Calculated properties

Mg3ZnSi4O12 (C2, monoclinic) by HSE06 hybrid DFT (remark: doubtful: it includes the strain energy of another functional's geometry) -> energy of mixing from ZnSiO3 and MgSiO3 in the Ibam structure -1.827 meV/atom